First-principles data

[rev-vdW-DF2] reaction Rh(C2H4)2Cp(g) + 5/2 CH3CH(CH3)OH(g) → Rh(s) + 5/2 CH3C(CH3)O(g) + 9/2 C2H4(g) (remark: this method missed its lab check, putting depositions too far uphill): E_elec(products) − E_elec(reactants) = 2.03 eV, ΔG_rxn (200 °C, each gas at 1 bar) = -1.25 eV, ΔG_rxn (300 °C, each gas at 1 bar) = -1.86 eV, ΔG_rxn (400 °C, each gas at 1 bar) = -2.46 eV
[optB88-vdW//rev-vdW-DF2] reaction Ru(MeCp)2(g) + 24 N2O(g) → Ru(s) + 12 CO2(g) + 7 H2(g) + 24 N2(g) (remark: this method missed its lab check, putting depositions too far uphill): E_elec(products) − E_elec(reactants) = -56.35 eV, ΔG_rxn (200 °C, each gas at 1 bar) = -70.69 eV, ΔG_rxn (300 °C, each gas at 1 bar) = -73.21 eV, ΔG_rxn (400 °C, each gas at 1 bar) = -75.78 eV
[r2SCAN+rVV10//rev-vdW-DF2] reaction 31 Ni(CH2CHCH2)Cp(g) + 12 SiCl4(g) + 55 H2(g) → Ni31Si12(s) + 31 CpH(g) + 31 CH3CHCH2(g) + 48 HCl(g) (remark: this method missed its lab check, putting depositions too far uphill): E_elec(products) − E_elec(reactants) = -12.85 eV, ΔG_rxn (200 °C, each gas at 1 bar) = -23.88 eV, ΔG_rxn (300 °C, each gas at 1 bar) = -27.22 eV, ΔG_rxn (400 °C, each gas at 1 bar) = -30.32 eV
[r2SCAN+rVV10//rev-vdW-DF2] reaction Ir(CH2CHCH2)3(g) + 9 (CH3)2NNH2(g) → Ir(s) + 9 CH3NCH2(g) + 9 HCN(g) + 33/2 H2(g) (remark: this method missed its lab check, putting depositions too far uphill): E_elec(products) − E_elec(reactants) = 18.10 eV, ΔG_rxn (200 °C, each gas at 1 bar) = -3.35 eV, ΔG_rxn (300 °C, each gas at 1 bar) = -6.86 eV, ΔG_rxn (400 °C, each gas at 1 bar) = -10.42 eV
[r2SCAN+rVV10//rev-vdW-DF2] reaction Ti(N(CH3)2)2Cl2(g) + 3/2 [AlI3]2(g) + 7/2 H2(g) → TiAl(s) + 2 AlCl(g) + 2 CH3NCH2(g) + 9 HI(g) (remark: this method missed its lab check, putting depositions too far uphill): E_elec(products) − E_elec(reactants) = 17.50 eV, ΔG_rxn (200 °C, each gas at 1 bar) = 11.82 eV, ΔG_rxn (300 °C, each gas at 1 bar) = 10.80 eV, ΔG_rxn (400 °C, each gas at 1 bar) = 9.78 eV
[optB88-vdW//rev-vdW-DF2] deposition of solid Mo from gaseous Mo(PF3)6 and H2 by Mo(PF3)6 + 6 H2 → Mo + 4 PF3 + 2 PH3 + 6 HF, with all other species gaseous (remark: this method missed its lab check, putting depositions too far uphill): E_elec(products) − E_elec(reactants) = 6.24 eV, ΔG_rxn (200 °C, each gas at 1 bar) = 1.84 eV, ΔG_rxn (300 °C, each gas at 1 bar) = 0.91 eV, ΔG_rxn (400 °C, each gas at 1 bar) = 0.00 eV
[RPBE//rev-vdW-DF2] reaction 5 Al(C2H5)3(g) + TaI5(g) → Ta(s) + 5 Al(C2H5)2I(g) + 5/2 C2H4(g) + 5/2 C2H6(g) (remark: this method missed its lab check, putting depositions too far uphill): E_elec(products) − E_elec(reactants) = -2.38 eV, ΔG_rxn (200 °C, each gas at 1 bar) = -5.17 eV, ΔG_rxn (300 °C, each gas at 1 bar) = -5.73 eV, ΔG_rxn (400 °C, each gas at 1 bar) = -6.27 eV
[RPBE//rev-vdW-DF2] the reaction MoBr4(g) + 4 SiH3N(CH3)2(g) → MoSi2(s) + 4 CH3NCH2(g) + 2 SiBr2(g) + 8 H2(g) (remark: this method missed its lab check, putting depositions too far uphill): E_elec(products) − E_elec(reactants) = 4.13 eV, ΔG_rxn (200 °C, each gas at 1 bar) = -2.20 eV, ΔG_rxn (300 °C, each gas at 1 bar) = -3.30 eV, ΔG_rxn (400 °C, each gas at 1 bar) = -4.42 eV
[r2SCAN+rVV10//rev-vdW-DF2] the reaction Ni(CH2CHCH2)Cp(g) + SiH3CH3(g) → NiSi(s) + 9/5 CpH(g) + 13/5 H2(g) (remark: this method missed its lab check, putting depositions too far uphill): E_elec(products) − E_elec(reactants) = -0.14 eV, ΔG_rxn (200 °C, each gas at 1 bar) = -1.67 eV, ΔG_rxn (300 °C, each gas at 1 bar) = -1.93 eV, ΔG_rxn (400 °C, each gas at 1 bar) = -2.20 eV
[RPBE//rev-vdW-DF2] reaction Al(CH3CH(CH2)CH3)3(g) + IrH(PF3)4(g) → IrAl(s) + 3 CH3C(CH2)CH3(g) + 4 PF3(g) + 2 H2(g) (remark: this method missed its lab check, putting depositions too far uphill): E_elec(products) − E_elec(reactants) = 1.26 eV, ΔG_rxn (200 °C, each gas at 1 bar) = -4.46 eV, ΔG_rxn (300 °C, each gas at 1 bar) = -5.51 eV, ΔG_rxn (400 °C, each gas at 1 bar) = -6.54 eV
[r2SCAN+rVV10//rev-vdW-DF2] reaction TaCl5(g) + 13/2 Si2Cl6(g) → TaSi2(s) + 11 SiCl4(g) (remark: this method missed its lab check, putting depositions too far uphill): E_elec(products) − E_elec(reactants) = -2.23 eV, ΔG_rxn (200 °C, each gas at 1 bar) = -4.02 eV, ΔG_rxn (300 °C, each gas at 1 bar) = -4.34 eV, ΔG_rxn (400 °C, each gas at 1 bar) = -4.64 eV
[rev-vdW-DF2] reaction Ni(iPr-dad)2(g) + 2 SiH3CH3(g) → NiSi2(s) + 8/3 CH3C(CH2)NH2(g) + 4/3 CH2CNH(g) + 11/3 C2H4(g) + 10/3 H2(g), iPr-dad: 1,4-diisopropyl-1,4-diazabutadiene (remark: this method missed its lab check, putting depositions too far uphill): E_elec(products) − E_elec(reactants) = 5.34 eV, ΔG_rxn (200 °C, each gas at 1 bar) = -1.31 eV, ΔG_rxn (300 °C, each gas at 1 bar) = -2.56 eV, ΔG_rxn (400 °C, each gas at 1 bar) = -3.81 eV
[r2SCAN+rVV10//rev-vdW-DF2] reaction Ni(Me-amd)2(g) + 2 Al(C2H5)3(g) → Ni(s) + 2 Al(Me-amd)(C2H5)2(g) + C2H4(g) + C2H6(g), Me-amd: N,N'-dimethylacetamidinate (remark: this method missed its lab check, putting depositions too far uphill): E_elec(products) − E_elec(reactants) = -4.01 eV, ΔG_rxn (200 °C, each gas at 1 bar) = -4.55 eV, ΔG_rxn (300 °C, each gas at 1 bar) = -4.67 eV, ΔG_rxn (400 °C, each gas at 1 bar) = -4.78 eV
[optB88-vdW//rev-vdW-DF2] reaction 6 Al(N(CH3)2)3(g) + 1/2 [ScBr3]2(g) → Al3Sc(s) + 3 AlBr(g) + 18 CH3NCH2(g) + 9 H2(g) (remark: this method missed its lab check, putting depositions too far uphill): E_elec(products) − E_elec(reactants) = 31.31 eV, ΔG_rxn (200 °C, each gas at 1 bar) = 11.12 eV, ΔG_rxn (300 °C, each gas at 1 bar) = 7.60 eV, ΔG_rxn (400 °C, each gas at 1 bar) = 4.06 eV
[r2SCAN+rVV10//rev-vdW-DF2] reaction TiCl4(g) + 3 Al(CH3)3(g) → Al3Ti(s) + 5/2 C2H6(g) + 4 CH3Cl(g) (remark: this method missed its lab check, putting depositions too far uphill): E_elec(products) − E_elec(reactants) = 2.52 eV, ΔG_rxn (200 °C, each gas at 1 bar) = 2.28 eV, ΔG_rxn (300 °C, each gas at 1 bar) = 2.18 eV, ΔG_rxn (400 °C, each gas at 1 bar) = 2.09 eV
[r2SCAN+rVV10//rev-vdW-DF2] the reaction 1/2 [RhCl(CO)2]2(g) + 2 AlI3(g) → RhAl(s) + AlClI2(g) + 2 CO(g) + 2 I2(g) (remark: this method missed its lab check, putting depositions too far uphill): E_elec(products) − E_elec(reactants) = 2.39 eV, ΔG_rxn (200 °C, each gas at 1 bar) = 0.72 eV, ΔG_rxn (300 °C, each gas at 1 bar) = 0.41 eV, ΔG_rxn (400 °C, each gas at 1 bar) = 0.10 eV
[rev-vdW-DF2] reaction 1/2 [CoCl2]2(g) + 8 SiH2Cl2(g) → CoSi2(s) + 6 SiHCl3(g) + 5 H2(g) (remark: this method missed its lab check, putting depositions too far uphill): E_elec(products) − E_elec(reactants) = -4.30 eV, ΔG_rxn (200 °C, each gas at 1 bar) = -5.12 eV, ΔG_rxn (300 °C, each gas at 1 bar) = -5.25 eV, ΔG_rxn (400 °C, each gas at 1 bar) = -5.40 eV
[optB88-vdW//rev-vdW-DF2] reaction W(CH3)6(g) + 8/3 Si3H8(g) → WSi2(s) + 6 SiH3CH3(g) + 5/3 H2(g) (remark: this method missed its lab check, putting depositions too far uphill): E_elec(products) − E_elec(reactants) = -7.00 eV, ΔG_rxn (200 °C, each gas at 1 bar) = -9.14 eV, ΔG_rxn (300 °C, each gas at 1 bar) = -9.56 eV, ΔG_rxn (400 °C, each gas at 1 bar) = -9.97 eV